Calculated properties

Compound, System, Method, Remark, Bond dissociation energy at 0 K [eV]
gas-phase dissociation Ni(OH)(hfac) → Ni(OH) + hfac, hfac: hexafluoroacetylacetonato, r2SCAN-D4//ωB97X-D3(BJ), not checked against measurements, 4.61
gas-phase dissociation Y(NH2)(OEt)2 → Y(NH2)(OEt) + OEt, -, r2SCAN-D4//ωB97X-D3(BJ), not checked against measurements; a structure keeps a stray imaginary mode, 4.56
"gas-phase Pt(NH2)(pentane-2,4-dionato) → Pt(NH2) + pentane-2,4-dionato", acac: acetylacetonato, B2GP-PLYP-D3(BJ)//ωB97X-D3(BJ), not checked against measurements, 3.67
bond scission in a free W(CO)3(NH3) molecule to form W(CO)2(NH3) and CO, -, CCSD(T)//ωB97X-D3(BJ), not checked against measurements, 2.89